When the (110) surface plane of Ru3Si2Ta (P4/mmm, No. 123) (t_film = 8.2 Å) is calculated with r2SCAN+SOC (remark: doubtful: it includes the strain energy of another functional's geometry), the E_surf is 2.24 J/m².